Computed values

Compound; Symmetry; Case; Method; Remark; Formation energy [eV per atom]
AlGa2Ru3; Cmmm; -; HSE; doubtful: it includes the strain energy of another functional's geometry; -0.57
Al8IrAgCo6; Pm-3m; -; r2SCAN-L; doubtful: it includes the strain energy of another functional's geometry; -0.52
Ti2Sn3S4Se6; Cm; sheet, 1 layer; rev-vdW-DF2; doubtful: it includes the strain energy of another functional's geometry; -0.64
Sn2SiGeS4Se4; P1; -; r2SCAN+D3(BJ); -; -0.40
Sn3AgPd5; P63/mcm; -; HSE; doubtful: it includes the strain energy of another functional's geometry; -0.63
Ga3Pd4Ca2Si; P-4m2; -; GGA-PBEsol; -; -0.74
TiAg8; I4/mmm; -; r²SCAN; -; 0.08
NbTi3Si2; Fmm2; -; mBEEF; -; -0.65
HfMoZr2Se8; C2/m; -; rev-vdW-DF2; -; -1.08
VAuAg2S4; I-42m; -; MACE-MPA-0 (machine-learned potential); -; -0.32
Al2InZn2; I4/mmm; -; GGA-PBEsol; -; 0.07
Ga2PtMg6; P-62m; -; r²SCAN; -; -0.36
YNbN2O; Ima2; -; MACE-MPA-0+D3(BJ) (machine-learned potential); -; -1.86
Cs4Se2TeS3; P1; -; r²SCAN; -; -0.96
TiHf3O8; Immm; -; r²SCAN; -; -3.63
NiTaTe2; Pmna; 2D sheet, layer count 1; r2SCAN+D3(BJ); -; -0.32
InIr2Ti; P4/mmm; -; mBEEF; doubtful: it includes the strain energy of another functional's geometry; -0.58
Al2InP2Sb; P3m1; -; r²SCAN; -; -0.39
BaPbO2; Pmc21; -; rev-vdW-DF2; -; -2.06
NiZr2Si2; C2/m; -; HSE; doubtful: it includes the strain energy of another functional's geometry; -1.01
VTiNb2S2O6; Amm2; -; GGA-PBEsol; -; -2.16
Sn2CdMgPb2Se6; C2; -; HSE; -; -0.64
Mo3Nb2; R-3m; -; rMS-RPBEl; doubtful: it includes the strain energy of another functional's geometry; -0.12
Ru8VTa5Sc2; I4/mmm; -; PET-OMat-S (machine-learned potential); -; -0.43